First-principles data

r²SCAN gives Ca3Ag8 (space group C2/m) an electrons per atom (filled shells, Ag 4d) of 9.9 and a band centre from the Fermi level (filled shells, Ag 4d) of -4.92 eV. r²SCAN gives Ag7VF12 (space group R-3) an electrons per atom (filled shells, Ag 4d) of 9.9, a band centre from the valence band top (filled shells, Ag 4d) of -1.55 eV, an electrons per atom (filled shells, V 3d) of 2.7, a band centre from the valence band top (filled shells, V 3d) of -5.82 eV, an electrons per atom (filled shells, F 2p) of 5.6 and a band centre from the valence band top (filled shells, F 2p) of -4.67 eV. r²SCAN gives AcAg2InF8 (space group P2/m) an electrons per atom (filled shells, Ag 4d) of 10, a band centre from the valence band top (filled shells, Ag 4d) of -0.59 eV, an electrons per atom (filled shells, In 5s) of 0.4, a band centre from the valence band top (filled shells, In 5s) of -6.32 eV, an electrons per atom (filled shells, In 5p) of 0.5 and a band centre from the valence band top (filled shells, In 5p) of -4.84 eV. r²SCAN gives InAlRuO6 (space group P-31c) an electrons per atom (filled shells, Ru 4d) of 5.4, a band centre from the Fermi level (filled shells, Ru 4d) of -4.72 eV, an electrons per atom (filled shells, O 2p) of 4.9 and a band centre from the Fermi level (filled shells, O 2p) of -3.19 eV. r2SCAN+rVV10 predicts that TlAgAcCl5 (space group C2/c) has an electrons per atom (filled shells, Ac 5f) of 0.4, a band centre from the valence band top (filled shells, Ac 5f) of -2.05 eV, an electrons per atom (filled shells, Cl 3p) of 5.4 and a band centre from the valence band top (filled shells, Cl 3p) of -2.19 eV. r2SCAN+rVV10 predicts that BaYCl5 (space group C2/c) has an electrons per atom (filled shells, Ba 5p) of 6.0, a band centre from the valence band top (filled shells, Ba 5p) of -11.01 eV, an electrons per atom (filled shells, Y 4d) of 1.6, an electrons per atom (filled shells, Cl 3p) of 5.6 and a band centre from the valence band top (filled shells, Cl 3p) of -1.50 eV. r²SCAN gives DyNiGe (space group Pnma) an electrons per atom (filled shells, Dy 5d) of 2.2, a band centre from the Fermi level (filled shells, Dy 5d) of -2.65 eV, an electrons per atom (filled shells, Ni 3d) of 8.8, a band centre from the Fermi level (filled shells, Ni 3d) of -1.83 eV, an electrons per atom (filled shells, Ge 4s) of 1.4 and a band centre from the Fermi level (filled shells, Ge 4s) of -8.93 eV. r2SCAN+U gives BiCr2TiO8 (space group Cmmm) an electrons per atom (filled shells, Ti 3d) of 1.8, a band centre from the Fermi level (filled shells, Ti 3d) of -4.16 eV, an electrons per atom (filled shells, O 2p) of 4.9 and a band centre from the Fermi level (filled shells, O 2p) of -3.46 eV. r²SCAN gives Cd2(SeO3)F2 (space group Pnma) an electrons per atom (filled shells, F 2p) of 5.8 and a band centre from the valence band top (filled shells, F 2p) of -2.87 eV. r2SCAN+U gives Tl2PbNp3O12 (space group C2/m) an electrons per atom (filled shells, Tl 6s) of 1.8, a band centre from the valence band top (filled shells, Tl 6s) of -2.80 eV, an electrons per atom (filled shells, Tl 6p) of 0.5, a band centre from the valence band top (filled shells, Tl 6p) of -2.87 eV, an electrons per atom (filled shells, Pb 6s) of 1.9 and a band centre from the valence band top (filled shells, Pb 6s) of -5.85 eV. r²SCAN predicts that Ba2SnN2 (space group Cmce) has an electrons per atom (filled shells, N 2p) of 4.5 and a band centre from the Fermi level (filled shells, N 2p) of -1.91 eV. r²SCAN predicts that Al4GeS4 (space group Pa-3) has an electrons per atom (filled shells, Al 3p) of 1.6, an electrons per atom (filled shells, Ge 4s) of 1.2, a band centre from the valence band top (filled shells, Ge 4s) of -7.59 eV, an electrons per atom (filled shells, Ge 4p) of 3.3, a band centre from the valence band top (filled shells, Ge 4p) of -1.14 eV and an electrons per atom (filled shells, S 3p) of 4.7. r²SCAN predicts that V2CrB2 (space group P4/mbm) has an electrons per atom (filled shells, V 3d) of 3.9, a band centre from the Fermi level (filled shells, V 3d) of -2.67 eV, an electrons per atom (filled shells, Cr 3d) of 5.1, a band centre from the Fermi level (filled shells, Cr 3d) of -2.31 eV, an electrons per atom (filled shells, B 2p) of 2.7 and a band centre from the Fermi level (filled shells, B 2p) of -4.10 eV. r²SCAN gives Eu3Rh8B6 (space group Fmmm) an electrons per atom (filled shells, Eu 5d) of 1.6, a band centre from the Fermi level (filled shells, Eu 5d) of -3.42 eV, an electrons per atom (filled shells, Eu 4f) of 6.8, a band centre from the Fermi level (filled shells, Eu 4f) of -0.39 eV, an electrons per atom (filled shells, Rh 4d) of 8.1 and a band centre from the Fermi level (filled shells, Rh 4d) of -3.32 eV. r²SCAN gives BaCuSn3 (space group I4mm) an electrons per atom (filled shells, Ba 5p) of 6.0, a band centre from the Fermi level (filled shells, Ba 5p) of -14.24 eV, an electrons per atom (filled shells, Cu 3d) of 9.7, a band centre from the Fermi level (filled shells, Cu 3d) of -3.47 eV, an electrons per atom (filled shells, Sn 5s) of 1.6 and a band centre from the Fermi level (filled shells, Sn 5s) of -7.31 eV. r2SCAN+rVV10 gives NH4Te2·NH3 (space group P1) an electrons per atom (filled shells, Te 5p) of 4.3 and a band centre from the Fermi level (filled shells, Te 5p) of -2.16 eV. r²SCAN predicts that K10SrSi12 (space group I-43m) has an electrons per atom (filled shells, K 3p) of 6.0, a band centre from the valence band top (filled shells, K 3p) of -14.68 eV, an electrons per atom (filled shells, Si 3p) of 3.2 and a band centre from the valence band top (filled shells, Si 3p) of -1.64 eV. r²SCAN gives Na2Tl(CO3)(PO4) (space group P2_1/m) an electrons per atom (filled shells, Tl 6s) of 0.8, a band centre from the valence band top (filled shells, Tl 6s) of -6.51 eV, an electrons per atom (filled shells, Tl 6p) of 0.7, a band centre from the valence band top (filled shells, Tl 6p) of -4.76 eV, an electrons per atom (filled shells, C 2p) of 1.4 and a band centre from the valence band top (filled shells, C 2p) of -5.62 eV. r²SCAN predicts that ScMnGa5 (space group P4/mmm) has an electrons per atom (filled shells, Sc 3d) of 2.1, a band centre from the Fermi level (filled shells, Sc 3d) of -2.32 eV, an electrons per atom (filled shells, Mn 3d) of 5.8, a band centre from the Fermi level (filled shells, Mn 3d) of -2.40 eV, an electrons per atom (filled shells, Ga 4s) of 1.1 and a band centre from the Fermi level (filled shells, Ga 4s) of -6.55 eV. r²SCAN gives Ca3PtGa3Ge2 (space group P-62m) an electrons per atom (filled shells, Ge 4s) of 1.5, a band centre from the Fermi level (filled shells, Ge 4s) of -8.14 eV, an electrons per atom (filled shells, Ge 4p) of 3.5 and a band centre from the Fermi level (filled shells, Ge 4p) of -1.97 eV. r²SCAN gives Mn4Co8Al3Ge (space group R-3m) an electrons per atom (filled shells, Mn 3d) of 5.8, a band centre from the Fermi level (filled shells, Mn 3d) of -2.20 eV, an electrons per atom (filled shells, Co 3d) of 8.0, a band centre from the Fermi level (filled shells, Co 3d) of -1.72 eV, an electrons per atom (filled shells, Al 3p) of 2.6 and a band centre from the Fermi level (filled shells, Al 3p) of -3.52 eV. r²SCAN gives La2Cu2Ga (space group Cmmm) an electrons per atom (filled shells, Ga 4s) of 1.2, a band centre from the Fermi level (filled shells, Ga 4s) of -5.94 eV, an electrons per atom (filled shells, Ga 4p) of 2.1 and a band centre from the Fermi level (filled shells, Ga 4p) of -1.48 eV. r2SCAN+rVV10 gives CaAl2Si2-type BaCd2As2 (space group P-3m1) an electrons per atom (filled shells, As 4p) of 4.8 and a band centre from the valence band top (filled shells, As 4p) of -2.13 eV. r²SCAN gives La6GaSi2 (space group Immm) an electrons per atom (filled shells, Ga 4p) of 2.2, a band centre from the Fermi level (filled shells, Ga 4p) of -1.17 eV, an electrons per atom (filled shells, Si 3p) of 2.8 and a band centre from the Fermi level (filled shells, Si 3p) of -2.16 eV.